Simulation summary

1. hcp Na: DFT (PBEsol) (remark: doubtful) transverse speed of sound in a polycrystal 1.546 km/s, elastic Debye temperature 156.2 K; vs lab value: Debye temperature = 159 K (hcp, calorimetric, low-temperature limit); Na (Im-3m): transverse speed of sound = 1620 m/s